First-principles data

La3LuNi4Sn2 [Amm2] was studied in MS0 (remark: doubtful: it includes the strain energy of another functional's geometry), where its mixing enthalpy with respect to P4/mbm La2Ni2Sn and P4/mbm Lu2Ni2Sn equals 12.88 meV/atom.